DFT results

Calculations on an ordered monolayer of the alcohol C10H5F17O (R-OH → RO* + H*, R = 1H,1H,2H,2H-perfluorodecyl, H* on a surface anion) on bare tetragonal SrTiO3(001), SrO-ended (2.2 molecules per nm², 2 per cell) with r2SCAN+rVV10 on rev-vdW-DF2 geometries (remark: not checked against measurements) yield an energy change per molecule on reaction of the gas with the uncoated surface (negative if energy is released) of -2.45 eV. Calculations on an ordered monolayer of the amine C18H39N (R-NH2 → RNH2*, R = octadecyl) on (0001) face of bare ruthenium (1-molecule cell, 3.97 molecules/nm²) with BEEF-vdW on rev-vdW-DF2 geometries (remark: not checked against measurements) yield an energy change per molecule on reaction of the gas with the uncoated surface (negative if energy is released) of -1.86 eV and a work function of the bare surface of 5.23 eV. With r2SCAN+rVV10 on rev-vdW-DF2 geometries, we obtain for an ordered monolayer of the alkyne C20H38 (R-C≡CH → RCC* + ½ H2, R = octadecyl) on (111) face of bare rhodium (2-molecule cell, 4.6 molecules/nm²) (remark: not checked against measurements) an energy change per molecule on reaction of the gas with the uncoated surface (negative if energy is released) of -3.73 eV and a work function of the bare surface of 5.25 eV. With rev-vdW-DF2, we obtain for an ordered monolayer of the phosphonic acid C12H11O3P (R-PO(OH)2 → RPO3H* + ½ H2, R = biphenyl-4-yl) on bare Ir(111) (3.93 molecules per nm², 2 per cell) (remark: not checked against measurements; a thicker slab probably binds a little more strongly) an energy change per molecule on reaction of the gas with the uncoated surface (negative if energy is released) of -2.09 eV and a monolayer formation energy per unit area from the uncoated surface and the gas (negative if favourable) of -8.2 eV/nm². Calculations on an ordered monolayer of the carboxylic acid C5H10O2 (R-COOH → RCOO* + ½ H2, R = butyl) on adsorbate-free ZrN(100) (2-molecule cell, 3.82 molecules/nm²) with rev-vdW-DF2 (remark: not checked against measurements) yield an energy change per molecule on reaction of the gas with the uncoated surface (negative if energy is released) of -3.19 eV, a monolayer formation energy per unit area from the uncoated surface and the gas (negative if favourable) of -12.2 eV/nm² and a work function of the bare surface of 2.73 eV. With r2SCAN+rVV10 on rev-vdW-DF2 geometries, we obtain for an ordered monolayer of the alcohol C4H10O (R-OH → RO* + H*, R = butyl, H* on a surface anion) on bare rutile TiO2(110) (2-molecule cell, 5.23 molecules/nm²) (remark: not checked against measurements; sensitive to the slab's thickness; not every molecule is bonded to the surface; protons moved, so the layer isn't quite the equation's product) an energy change per molecule on reaction of the gas with the uncoated surface (negative if energy is released) of -1.25 eV. With r2SCAN+rVV10 on rev-vdW-DF2 geometries, we obtain for an ordered monolayer of the sulfonic acid C4H10O3S (R-SO3H → RSO3* + ½ H2, R = butyl) on adsorbate-free NiAl(110) (2-molecule cell, 3.46 molecules/nm²) (remark: not checked against measurements) an energy change per molecule on reaction of the gas with the uncoated surface (negative if energy is released) of -2.15 eV and a work function of the bare surface of 4.88 eV. With BEEF-vdW on rev-vdW-DF2 geometries, we obtain for an ordered monolayer of the phosphonic acid C12H24F3O3P (R-PO(OH)2 → RPO3H* + ½ H2, R = 12,12,12-trifluorododecyl) on bare Ag(111) (3.97 molecules per nm², 2 per cell) (remark: not checked against measurements) an energy change per molecule on reaction of the gas with the uncoated surface (negative if energy is released) of -1.60 eV and a work function of the bare surface of 4.67 eV.